DFT results

formula	symmetry	theory	result
Rb2CaBr2I2	I4/mmm	r2SCAN meta-GGA	V/N 42.4 Å³ per atom
CuZrN2	P3m1	r2SCAN meta-GGA	elastic stiffness constant C13 105.8 GPa; elastic stiffness constant C33 333.2 GPa; elastic stiffness constant C44 46.89 GPa; polycrystalline Poisson's ratio ν (Hill average) 0.341; longitudinal wave velocity of the polycrystalline aggregate 6.688 km s⁻¹; transverse acoustic velocity vT in polycrystalline form 3.286 km s⁻¹